Relaxed structures from a DFT study of Al on Si's site at the Si core of the Frank partial of vacancy type in SiC (P63mc)

They can include metastable forms and reference structures, such as a clean host or a free molecule. Learned potentials proposed many of the starting structures, and made any amorphous part.

The defect in the dipole's cell (AlC360Si359, net moment 1 μB), relaxed in r2SCAN:
720
Lattice="15.9459 -19.0004 0.0069 16.0182 19.0004 0.1043 0 0 12.3107" pbc="T T T"
C 15.935 -9.072 0.031
Si 19.473 -8.437 0.048
C 14.197 -6.487 0.05
C 21.252 -8.998 0.051
C 19.481 -6.548 0.07
Si 15.982 -5.93 0.067
Si 21.236 -5.87 0.073
C 16.032 -4.059 0.103
C 21.252 -4.003 0.092
C 10.711 -3.706 0.067
Si 17.795 -3.44 0.107
Si 12.55 -3.336 0.102
C 17.875 -1.565 0.146
Si 21.36 -0.93 0.145
C 8.989 2.862 0.119
C 10.688 5.602 0.116
Si 7.116 5.744 0.066
C 16.011 5.93 0.122
C 21.277 5.855 0.105
Si 12.457 6.373 0.118
Si 17.769 6.573 0.114
C 7.126 7.652 0.064
C 12.468 8.251 0.096
C 17.768 8.464 0.09
Si 10.659 8.679 0.086
Si 15.991 9.079 0.09
C 10.663 10.56 0.065
C 12.694 -1.51 0.185
Si 10.982 -0.871 0.234
Si 16.134 -0.936 0.158
C 16.13 0.93 0.189
Si 14.391 1.55 0.205
Si 19.537 1.557 0.213
C 14.296 3.409 0.161
C 19.495 3.424 0.152
Si 10.733 3.744 0.153
Si 21.248 4.001 0.153
Si 16.032 4.057 0.151
C 11.045 0.917 0.293
C 21.3 0.911 0.288
Si 9.224 1.023 0.398
Si 6.354 0.232 1.223
C 4.492 -0.357 1.345
C 8 -3.315 1.406
C 2.629 -2.902 1.445
Si 4.457 -2.305 1.418
Si 0.79 0.321 1.43
C 25.303 0.441 1.384
C 16.78 -16.754 1.471
C 18.616 -14.201 1.521
C 13.231 -14.036 1.503
Si 15.03 -13.488 1.514
Si 20.404 -13.52 1.548
C 15.04 -11.569 1.543
C 9.728 -11.089 1.522
Si 13.285 -10.821 1.537
C 7.945 -8.381 1.502
Si 11.514 -8.144 1.539
C 6.166 -5.671 1.476
Si 7.971 -5.22 1.462
Si 24.234 -1.116 1.542
C 30.907 -0.31 1.549
Si 27.24 0.504 1.499
C 6.348 2.285 1.479
Si 2.661 2.876 1.47
C 20.4 -11.59 1.574
Si 18.606 -10.998 1.562
C 18.598 -9.097 1.581
C 13.265 -8.928 1.555
C 23.925 -8.75 1.6
Si 16.83 -8.457 1.577
Si 22.118 -8.309 1.595
C 16.845 -6.567 1.603
C 22.119 -6.44 1.609
C 11.52 -6.262 1.557
Si 18.611 -5.939 1.612
Si 13.34 -5.831 1.591
Si 23.868 -5.716 1.6
C 18.647 -4.064 1.64
C 13.399 -3.982 1.637
C 23.847 -3.895 1.599
Si 15.183 -3.418 1.647
Si 20.398 -3.408 1.64
Si 9.818 -3.01 1.609
Si 25.505 -2.984 1.59
C 29.12 -2.951 1.577
C 27.368 2.52 1.569
Si 29.19 3.024 1.578
Si 8.037 3.305 1.632
Si 23.876 3.815 1.596
C 8.028 5.216 1.618
C 23.931 5.656 1.596
Si 25.753 6.016 1.61
Si 9.776 6.095 1.646
Si 20.414 6.513 1.644
C 9.797 7.978 1.628
Si 7.981 8.371 1.605
C 15.123 8.421 1.633
C 20.418 8.394 1.621
Si 23.994 8.73 1.611
Si 13.328 8.94 1.631
Si 18.655 9.08 1.625
C 13.32 10.839 1.608
C 18.642 10.977 1.606
Si 11.511 11.297 1.602
Si 22.202 11.42 1.602
Si 16.858 11.633 1.604
C 11.498 13.212 1.589
C 16.843 13.554 1.584
Si 13.223 14.084 1.585
Si 18.639 14.175 1.577
Si 14.977 16.75 1.561
C 15.28 -1.554 1.694
C 20.491 -1.543 1.679
Si 13.552 -0.916 1.722
Si 18.733 -0.941 1.689
C 18.707 0.926 1.742
Si 16.963 1.563 1.725
C 11.681 3.32 1.704
C 16.898 3.438 1.692
C 22.094 3.363 1.689
Si 13.41 3.989 1.695
Si 18.641 4.059 1.689
C 13.372 5.839 1.661
C 18.641 5.933 1.656
Si 15.124 6.536 1.657
C 9.952 -1.179 1.803
C 13.571 0.926 1.754
Si 11.83 1.505 1.806
Si 22.189 1.519 1.873
C 8.766 -0.069 2.045
C 7.283 -0.558 2.61
Si 7.181 -2.508 2.9
Si 3.566 0.305 2.919
Si 24.501 1.273 2.855
C 14.042 -16.693 3.01
Si 15.873 -16.1 3.016
C 15.912 -14.173 3.049
Si 12.382 -13.296 3.047
Si 8.848 -7.844 3.041
C 8.834 -5.946 3.019
Si 5.313 -4.944 3.008
C 5.347 -3.001 2.968
C 1.723 -0.326 2.958
C 3.585 2.237 3
Si 5.402 2.907 3.027
Si 17.711 -13.557 3.063
C 17.716 -11.637 3.093
C 12.382 -11.381 3.072
Si 15.941 -10.97 3.087
Si 21.263 -10.888 3.121
Si 10.637 -10.563 3.063
C 15.935 -9.073 3.109
C 21.252 -8.999 3.129
C 10.6 -8.673 3.072
Si 14.178 -8.365 3.101
Si 19.473 -8.437 3.126
Si 24.799 -8.044 3.141
C 14.197 -6.487 3.127
C 19.482 -6.547 3.148
C 24.801 -6.173 3.138
Si 15.982 -5.93 3.145
Si 10.662 -5.569 3.095
Si 26.525 -5.271 3.135
C 10.711 -3.706 3.144
Si 22.995 -3.321 3.136
C 26.496 -3.34 3.13
Si 28.169 -2.34 3.106
C 23.161 -1.42 3.111
C 28.074 -0.274 3.068
Si 29.971 0.351 3.083
C 24.7 3.094 3.102
Si 26.551 3.325 3.117
C 5.382 4.87 3.08
C 26.599 5.25 3.14
Si 7.116 5.744 3.144
Si 23.073 6.337 3.144
C 7.126 7.651 3.142
C 23.075 8.21 3.148
C 10.664 10.56 3.143
C 21.304 10.85 3.143
C 15.976 10.979 3.147
Si 14.176 11.549 3.144
Si 19.538 11.589 3.141
C 14.151 13.486 3.126
C 19.53 13.508 3.12
Si 15.931 14.185 3.12
C 15.909 16.113 3.101
Si 17.73 16.75 3.087
Si 21.237 -5.868 3.151
C 16.032 -4.059 3.18
C 21.255 -4 3.169
Si 17.795 -3.439 3.185
Si 12.55 -3.335 3.18
C 17.875 -1.565 3.223
Si 16.134 -0.936 3.235
Si 21.364 -0.915 3.223
C 8.989 2.862 3.197
C 14.295 3.409 3.238
C 19.493 3.423 3.23
Si 10.733 3.744 3.231
Si 21.248 3.994 3.224
Si 16.032 4.057 3.228
C 10.688 5.602 3.193
C 16.01 5.929 3.199
C 21.275 5.854 3.183
Si 12.457 6.373 3.196
Si 17.769 6.573 3.191
C 12.468 8.25 3.174
C 17.768 8.464 3.167
Si 10.659 8.679 3.164
Si 21.321 8.962 3.156
Si 15.991 9.078 3.168
C 12.694 -1.51 3.262
Si 10.982 -0.87 3.312
C 16.131 0.93 3.264
Si 14.392 1.55 3.281
Si 19.547 1.553 3.293
C 11.045 0.918 3.37
C 21.285 0.917 3.366
Si 9.224 1.023 3.475
Si 6.355 0.232 4.301
C 4.494 -0.357 4.424
C 25.264 0.458 4.439
C 16.782 -16.754 4.55
Si 7.971 -5.22 4.54
C 8 -3.315 4.484
C 2.631 -2.902 4.523
Si 4.458 -2.305 4.496
Si 0.791 0.322 4.507
Si 2.662 2.876 4.548
C 18.616 -14.201 4.598
C 13.231 -14.037 4.581
Si 15.03 -13.489 4.592
Si 20.404 -13.52 4.626
C 15.04 -11.569 4.621
C 9.729 -11.095 4.597
Si 18.606 -10.998 4.639
Si 13.285 -10.821 4.615
C 13.265 -8.928 4.633
C 7.945 -8.381 4.579
Si 11.515 -8.143 4.617
C 11.521 -6.262 4.634
C 6.166 -5.671 4.554
C 29.115 -2.941 4.649
Si 24.232 -1.107 4.622
C 30.899 -0.309 4.623
Si 27.197 0.527 4.57
C 6.348 2.285 4.557
C 27.365 2.521 4.648
Si 14.976 16.751 4.636
C 20.4 -11.59 4.651
C 18.598 -9.097 4.658
C 23.924 -8.751 4.678
Si 16.829 -8.458 4.654
Si 22.118 -8.309 4.673
C 16.845 -6.568 4.68
C 22.118 -6.44 4.686
Si 18.611 -5.939 4.69
Si 13.34 -5.831 4.669
Si 23.867 -5.715 4.678
C 18.647 -4.064 4.717
C 13.399 -3.982 4.714
C 23.846 -3.893 4.675
Si 15.183 -3.418 4.725
Si 20.398 -3.406 4.716
Si 9.818 -3.01 4.687
Si 25.501 -2.98 4.671
Si 29.188 3.024 4.658
Si 8.037 3.305 4.71
Si 23.879 3.803 4.661
C 8.028 5.216 4.696
C 23.931 5.65 4.669
C 13.372 5.839 4.739
C 18.64 5.933 4.733
Si 25.755 6.006 4.683
Si 9.776 6.094 4.724
Si 15.124 6.536 4.734
Si 20.412 6.514 4.718
C 9.797 7.978 4.706
Si 7.981 8.371 4.683
C 15.124 8.421 4.711
C 20.416 8.395 4.698
Si 23.994 8.73 4.687
Si 13.329 8.939 4.708
Si 18.654 9.08 4.702
C 13.32 10.837 4.686
C 18.642 10.977 4.684
Si 11.511 11.295 4.68
Si 22.203 11.42 4.68
Si 16.858 11.633 4.682
C 11.498 13.21 4.668
C 16.844 13.553 4.662
Si 13.222 14.083 4.66
Si 18.64 14.174 4.655
C 15.279 -1.553 4.771
C 20.492 -1.544 4.754
Si 13.551 -0.916 4.799
Si 18.733 -0.938 4.765
C 13.571 0.926 4.83
C 18.698 0.927 4.818
Si 16.96 1.562 4.803
C 11.68 3.32 4.782
C 16.896 3.438 4.769
C 22.092 3.362 4.764
Si 13.41 3.989 4.772
Si 18.639 4.058 4.763
C 9.952 -1.179 4.88
Si 11.83 1.506 4.884
Si 22.171 1.516 4.949
C 8.767 -0.069 5.123
C 7.284 -0.558 5.688
Si 24.482 1.273 5.924
C 5.347 -3.001 6.046
Si 7.181 -2.508 5.978
C 1.721 -0.326 6.034
Si 3.565 0.305 5.996
C 14.038 -16.694 6.088
Si 15.87 -16.1 6.095
C 15.911 -14.173 6.127
Si 17.71 -13.558 6.141
Si 12.38 -13.297 6.125
C 12.382 -11.381 6.149
Si 10.637 -10.564 6.138
C 10.6 -8.672 6.148
Si 8.848 -7.844 6.118
C 8.834 -5.946 6.097
Si 5.313 -4.944 6.085
C 28.058 -0.273 6.116
C 3.585 2.237 6.079
Si 5.402 2.907 6.105
C 17.715 -11.638 6.171
Si 15.941 -10.97 6.165
Si 21.263 -10.888 6.199
C 15.935 -9.074 6.186
C 21.252 -8.999 6.206
Si 14.178 -8.365 6.179
Si 19.473 -8.437 6.203
Si 24.799 -8.045 6.218
C 14.196 -6.487 6.205
C 19.481 -6.548 6.225
C 24.801 -6.175 6.214
Si 15.982 -5.93 6.222
Si 21.236 -5.869 6.228
Si 10.662 -5.569 6.173
Si 26.524 -5.271 6.213
C 21.253 -4.002 6.246
C 10.711 -3.705 6.222
Si 22.992 -3.321 6.213
C 26.494 -3.341 6.207
Si 28.164 -2.339 6.182
C 23.154 -1.423 6.188
Si 29.961 0.351 6.157
C 24.696 3.094 6.177
Si 26.546 3.322 6.2
C 5.381 4.87 6.157
C 26.598 5.249 6.217
Si 7.116 5.744 6.222
Si 23.072 6.338 6.216
C 7.126 7.651 6.22
C 23.075 8.211 6.223
C 17.768 8.464 6.245
Si 10.66 8.678 6.242
Si 21.321 8.962 6.233
Si 15.991 9.078 6.246
C 10.664 10.559 6.221
C 21.304 10.851 6.221
C 15.975 10.979 6.225
Si 14.176 11.549 6.22
Si 19.538 11.589 6.219
C 14.151 13.486 6.2
C 19.53 13.508 6.198
Si 15.931 14.185 6.197
C 15.908 16.113 6.175
Si 17.729 16.75 6.164
C 16.031 -4.059 6.258
Si 17.794 -3.439 6.262
Si 12.55 -3.335 6.258
C 17.873 -1.565 6.298
C 12.694 -1.51 6.34
Si 16.133 -0.936 6.311
Si 21.359 -0.916 6.299
C 16.127 0.93 6.342
C 8.989 2.862 6.275
C 14.294 3.409 6.316
C 19.49 3.424 6.305
Si 10.734 3.743 6.309
Si 21.244 3.999 6.293
Si 16.031 4.057 6.305
C 10.689 5.602 6.271
C 16.01 5.929 6.277
C 21.273 5.858 6.258
Si 12.457 6.373 6.274
Si 17.769 6.573 6.268
C 12.468 8.25 6.252
Si 10.982 -0.87 6.39
C 11.046 0.918 6.448
C 21.27 0.916 6.443
Si 14.39 1.55 6.36
Si 19.537 1.553 6.365
Si 9.224 1.023 6.553
Si 6.354 0.232 7.379
C 4.492 -0.357 7.502
C 25.257 0.454 7.516
C 16.778 -16.755 7.628
C 6.166 -5.671 7.632
Si 7.971 -5.22 7.617
C 8 -3.315 7.561
C 2.629 -2.902 7.601
Si 4.457 -2.305 7.574
Si 0.786 0.32 7.582
C 6.348 2.285 7.635
Si 2.659 2.875 7.626
C 18.615 -14.202 7.676
C 13.229 -14.037 7.659
Si 15.028 -13.49 7.671
Si 20.403 -13.521 7.703
C 15.04 -11.569 7.699
C 20.4 -11.59 7.729
C 9.728 -11.089 7.673
Si 18.606 -10.999 7.717
Si 13.285 -10.82 7.692
C 18.597 -9.098 7.736
C 13.265 -8.928 7.71
Si 16.829 -8.458 7.732
C 7.945 -8.381 7.657
Si 11.514 -8.144 7.694
C 11.52 -6.262 7.712
Si 13.34 -5.831 7.746
C 23.845 -3.899 7.749
Si 25.499 -2.981 7.75
C 29.117 -2.952 7.718
Si 24.225 -1.111 7.699
C 30.898 -0.311 7.695
Si 27.199 0.506 7.651
C 27.361 2.517 7.729
Si 29.182 3.021 7.739
Si 23.875 3.815 7.728
C 23.929 5.658 7.742
C 11.497 13.211 7.745
C 16.843 13.554 7.739
Si 13.222 14.084 7.735
Si 18.639 14.175 7.732
Si 14.973 16.749 7.71
C 23.925 -8.751 7.756
Si 22.118 -8.31 7.75
C 16.844 -6.568 7.758
C 22.118 -6.441 7.764
Si 18.61 -5.94 7.767
Si 23.868 -5.718 7.754
C 18.645 -4.065 7.794
C 13.399 -3.982 7.792
Si 15.183 -3.418 7.803
Si 20.395 -3.41 7.792
Si 9.818 -3.01 7.764
C 15.28 -1.553 7.849
C 20.485 -1.546 7.828
Si 18.728 -0.94 7.841
Si 8.037 3.305 7.788
C 16.895 3.439 7.847
C 22.086 3.372 7.833
Si 18.638 4.06 7.838
C 8.028 5.216 7.774
C 13.372 5.839 7.817
C 18.64 5.934 7.811
Si 25.753 6.015 7.757
Si 9.776 6.094 7.802
Si 15.125 6.536 7.812
Si 20.413 6.515 7.794
C 9.797 7.978 7.784
Si 7.981 8.371 7.761
C 15.123 8.421 7.789
C 20.417 8.395 7.776
Si 23.994 8.73 7.764
Si 13.329 8.94 7.786
Si 18.654 9.08 7.78
C 13.32 10.838 7.763
C 18.642 10.977 7.762
Si 11.511 11.296 7.758
Si 22.202 11.42 7.757
Si 16.858 11.633 7.759
Si 13.552 -0.916 7.877
C 13.571 0.926 7.909
C 18.693 0.926 7.894
Si 16.955 1.563 7.88
C 11.68 3.32 7.86
Si 13.41 3.989 7.85
C 9.952 -1.179 7.958
Si 11.83 1.506 7.962
Si 22.164 1.526 8.001
C 8.766 -0.069 8.2
C 7.283 -0.558 8.765
Si 24.441 1.299 8.959
C 5.347 -3.002 9.123
Si 7.181 -2.508 9.055
C 1.717 -0.326 9.112
C 28.078 -0.33 9.147
Si 3.562 0.304 9.074
C 14.027 -16.698 9.168
Si 15.862 -16.104 9.174
C 15.909 -14.174 9.205
Si 17.708 -13.559 9.218
Si 12.379 -13.293 9.203
C 17.715 -11.638 9.249
C 12.382 -11.378 9.227
Si 15.941 -10.969 9.243
Si 10.636 -10.564 9.216
C 10.6 -8.673 9.227
Si 8.847 -7.844 9.196
C 8.833 -5.946 9.174
Si 5.313 -4.944 9.163
Si 28.169 -2.324 9.245
Si 29.939 0.335 9.23
C 3.584 2.236 9.156
Si 5.401 2.906 9.182
C 24.69 3.107 9.242
C 5.381 4.87 9.235
Si 17.726 16.75 9.241
Si 21.263 -10.888 9.277
C 15.935 -9.073 9.263
C 21.252 -8.999 9.284
Si 14.178 -8.365 9.256
Si 19.472 -8.438 9.281
Si 24.799 -8.043 9.296
C 14.196 -6.487 9.283
C 19.48 -6.55 9.303
C 24.801 -6.172 9.293
Si 15.982 -5.93 9.3
Si 21.235 -5.872 9.305
Si 10.662 -5.569 9.25
Si 26.524 -5.266 9.291
C 16.032 -4.059 9.336
C 21.249 -4.006 9.324
C 10.711 -3.706 9.3
Si 17.795 -3.44 9.34
Si 12.55 -3.335 9.335
Si 22.988 -3.331 9.285
C 26.495 -3.338 9.283
C 23.134 -1.445 9.255
Si 26.544 3.342 9.278
C 26.593 5.266 9.288
C 10.688 5.602 9.349
Si 7.116 5.744 9.299
C 21.274 5.859 9.337
Si 23.075 6.336 9.295
Si 17.769 6.574 9.346
C 7.126 7.651 9.297
C 23.076 8.209 9.303
C 12.468 8.251 9.329
C 17.768 8.464 9.323
Si 10.659 8.679 9.32
Si 21.321 8.961 9.311
Si 15.991 9.079 9.323
C 10.663 10.56 9.299
C 21.304 10.85 9.299
C 15.975 10.98 9.302
Si 14.174 11.552 9.299
Si 19.538 11.589 9.297
C 14.149 13.49 9.279
C 19.529 13.508 9.275
Si 15.929 14.187 9.274
C 15.905 16.114 9.253
C 17.874 -1.565 9.378
C 12.694 -1.51 9.418
Si 16.133 -0.936 9.39
Si 21.352 -0.93 9.37
C 16.128 0.93 9.422
Si 14.39 1.55 9.438
Si 19.524 1.556 9.437
C 8.989 2.862 9.353
C 14.295 3.409 9.394
C 19.491 3.424 9.383
Si 10.734 3.744 9.387
Si 21.242 4.005 9.359
Si 16.032 4.057 9.383
C 16.011 5.93 9.355
Si 12.457 6.373 9.351
Si 10.982 -0.87 9.467
C 11.045 0.918 9.526
C 21.27 0.911 9.505
Si 9.224 1.023 9.631
Si 6.353 0.232 10.456
C 7.999 -3.315 10.639
C 4.492 -0.357 10.579
C 25.015 0.511 10.586
C 16.777 -16.756 10.704
C 13.236 -14.025 10.737
Si 15.03 -13.484 10.748
C 7.945 -8.382 10.735
C 6.166 -5.671 10.71
Si 7.971 -5.22 10.695
C 2.628 -2.902 10.678
Si 4.456 -2.305 10.651
Si 0.78 0.32 10.66
Al 27.179 0.534 10.732
C 6.348 2.285 10.712
Si 2.658 2.875 10.703
C 18.615 -14.202 10.753
Si 20.403 -13.521 10.781
C 15.042 -11.565 10.776
C 20.4 -11.59 10.807
C 9.726 -11.092 10.752
Si 18.606 -10.999 10.795
Si 13.286 -10.82 10.77
C 18.597 -9.098 10.814
C 13.265 -8.927 10.788
C 23.925 -8.75 10.834
Si 16.829 -8.458 10.81
Si 22.119 -8.308 10.828
Si 11.514 -8.144 10.772
C 16.844 -6.568 10.836
C 22.119 -6.439 10.842
C 11.52 -6.262 10.79
Si 18.61 -5.94 10.845
Si 13.34 -5.831 10.824
Si 23.869 -5.711 10.833
C 23.847 -3.888 10.83
Si 9.818 -3.01 10.842
Si 25.505 -2.964 10.825
C 29.111 -2.937 10.801
Si 24.175 -1.12 10.774
C 30.889 -0.313 10.775
C 27.345 2.609 10.81
Si 29.168 3.033 10.815
Si 23.881 3.797 10.804
C 23.928 5.644 10.826
Si 25.751 6.011 10.835
Si 7.981 8.371 10.838
Si 23.994 8.73 10.843
C 13.319 10.839 10.841
C 18.642 10.977 10.839
Si 11.511 11.298 10.835
Si 22.202 11.42 10.835
Si 16.858 11.634 10.837
C 11.498 13.212 10.822
C 16.842 13.554 10.817
Si 13.219 14.092 10.815
Si 18.638 14.175 10.81
Si 14.97 16.752 10.79
C 18.646 -4.065 10.873
C 13.399 -3.982 10.87
Si 15.183 -3.418 10.88
Si 20.397 -3.411 10.871
C 15.28 -1.554 10.928
C 20.49 -1.546 10.91
Si 18.73 -0.941 10.921
Si 8.037 3.305 10.865
C 11.681 3.32 10.938
C 16.898 3.439 10.926
C 22.086 3.367 10.912
Si 13.41 3.989 10.928
Si 18.64 4.06 10.919
C 8.028 5.216 10.851
C 13.372 5.839 10.895
C 18.641 5.933 10.889
Si 9.776 6.095 10.879
Si 15.125 6.536 10.89
Si 20.413 6.514 10.875
C 9.797 7.978 10.861
C 15.123 8.421 10.867
C 20.417 8.394 10.855
Si 13.328 8.94 10.864
Si 18.654 9.08 10.858
C 9.952 -1.179 11.036
Si 13.552 -0.916 10.955
C 13.571 0.926 10.987
C 18.702 0.928 10.975
Si 11.83 1.506 11.04
Si 16.958 1.563 10.96
Si 22.048 1.552 11.062
C 8.766 -0.069 11.278
C 7.283 -0.558 11.843
Si 7.181 -2.508 12.133
C 14.032 -16.697 12.241
Si 15.864 -16.103 12.248
Si 5.313 -4.944 12.241
C 5.346 -3.001 12.201
C 1.718 -0.326 12.189
Si 3.563 0.304 12.151
Si 24.583 1.292 12.174
C 3.584 2.236 12.233
C 15.91 -14.174 12.281
Si 17.709 -13.558 12.296
Si 12.381 -13.293 12.279
C 17.716 -11.638 12.327
C 12.38 -11.379 12.305
Si 15.942 -10.968 12.321
Si 10.635 -10.564 12.295
C 10.6 -8.673 12.304
Si 14.178 -8.365 12.334
Si 8.847 -7.844 12.274
C 8.833 -5.946 12.252
Si 10.662 -5.569 12.328
Si 28.177 -2.323 12.35
C 28.105 -0.326 12.345
Si 29.952 0.334 12.321
Si 5.401 2.907 12.26
C 24.682 3.102 12.345
Si 26.561 3.347 12.348
C 5.381 4.87 12.313
C 15.905 16.114 12.332
Si 17.727 16.75 12.319
Si 21.263 -10.888 12.354
Si 24.799 -8.043 12.373
C 24.802 -6.171 12.371
Si 26.525 -5.266 12.367
Si 22.992 -3.327 12.372
C 26.499 -3.336 12.361
C 23.145 -1.432 12.353
C 26.589 5.265 12.382
Si 23.076 6.336 12.375
C 23.076 8.209 12.38
Si 21.321 8.961 12.389
C 21.304 10.85 12.377
C 15.975 10.98 12.38
Si 14.175 11.552 12.375
Si 19.538 11.589 12.374
C 14.149 13.491 12.357
C 19.529 13.508 12.353
Si 15.929 14.187 12.352
